First-principles data

Within PBE, ZnCdMn4S8 (space group F-43m) is found to have a net magnetic moment of 0.58 μB/atom.
The (110) surface of CoAg2Cu (space group P4mm) (7.7 Å film) was studied in LDA, where its net magnetic moment equals 0.39 μB/atom.
The (111) surface of L12 Ni3Fe (space group Pm-3m) (6.0 Å film) was studied in PBEsol, where its net magnetic moment equals 1.20 μB/atom.
Within r²SCAN, a (110) slab of FeCo3B2 (space group Fmm2) (film thickness 3.6 Å) is found to have a net magnetic moment of 1.15 μB/atom.
Within PBEsol, a (0001) slab of hcp nickel (film thickness 18.1 Å) is found to have a net magnetic moment of 0.62 μB/atom.
Within PBEsol, a (001) slab of bcc iron (space group Im-3m) (film thickness 7.1 Å) is found to have a net magnetic moment of 2.68 μB/atom.
Within PBE, the (111) surface of L12 Fe3Ga (space group Pm-3m) (8.3 Å film) is found to have a net magnetic moment of 1.72 μB/atom.
Within WC, corundum-type V2O3 (space group R-3c) is found to have a net magnetic moment of 0.45 μB/atom.